Computed values

At the LAK + Boltzmann transport with a constant relaxation time level, PtPb in P63/mmc (r2SCAN structure) (remark: the same calculation in r2SCAN missed its lab check on Hall coefficients for a constant mean free path; the mean Hall coefficient's sign depends on the scattering that is assumed) shows an ordinary Hall coefficient R_0 at 295 K in a weak field parallel to a (negative for electron-like carriers) of 0.010 ×10⁻¹⁰ m³/C, an ordinary Hall coefficient R_0 in the low-field limit (T = 295 K, H ∥ c, negative for electrons) of -0.083 ×10⁻¹⁰ m³/C and an orientationally averaged weak-field ordinary Hall coefficient at 295 K of -0.021 ×10⁻¹⁰ m³/C.

According to LAK + Boltzmann transport with a constant relaxation time, B1 scandium monoselenide (r2SCAN lattice parameters and atomic positions) (remark: the same calculation in r2SCAN missed its lab check on Hall coefficients for a constant mean free path; the lattice has imaginary phonons at 295 K in one or more functionals) has an ordinary R_H at 295 K (low-field limit, negative if electron-like) of -2.00 ×10⁻¹⁰ m³/C.

At the r2SCAN + Boltzmann transport with a constant relaxation time level, AlPb3Zr5 in P63/mcm, No. 193 (r2SCAN lattice parameters and atomic positions) (remark: this method missed its lab check on Hall coefficients for a constant mean free path; the mean Hall coefficient's sign depends on the scattering that is assumed; so anisotropic that a polycrystal's value can lie far from the mean) shows an ordinary Hall coefficient R_0 at 295 K in a weak field parallel to a (negative for electron-like carriers) of -1.65 ×10⁻¹⁰ m³/C, an ordinary Hall coefficient R_0 in the low-field limit (T = 295 K, H ∥ c, negative for electrons) of 5.10 ×10⁻¹⁰ m³/C and an orientationally averaged weak-field ordinary Hall coefficient at 295 K of 0.602 ×10⁻¹⁰ m³/C.

At the LAK + Boltzmann transport with a constant relaxation time level, LaPtSi2 in Cmcm, No. 63 (DFT-r2SCAN optimised structure, c_0 < a_0 < b_0) (remark: the same calculation in r2SCAN missed its lab check on Hall coefficients for a constant mean free path; so anisotropic that a polycrystal's value can lie far from the mean) shows an ordinary Hall coefficient R_0 at 295 K in a weak field parallel to a (negative for electron-like carriers) of 3.05 ×10⁻¹⁰ m³/C, a normal Hall coefficient at 295 K (low field along b, negative for n-type conduction) of 1.22 ×10⁻¹⁰ m³/C, an ordinary Hall coefficient R_0 in the low-field limit (T = 295 K, H ∥ c, negative for electrons) of 3.22 ×10⁻¹⁰ m³/C and an orientationally averaged weak-field ordinary Hall coefficient at 295 K of 2.49 ×10⁻¹⁰ m³/C.